DFT results

Compound & Space group & Case & Functional & Calculated band gap [eV] \\
\hline
LaPtPdIn(11-20) & R3m & film 6.9 angstroms in thickness & r2SCAN+SOC & 0.00 \\
ZrNbCGe(11-20) & P-3m1 & film 8.1 angstroms in thickness & r2SCAN+rVV10 & 0.00 \\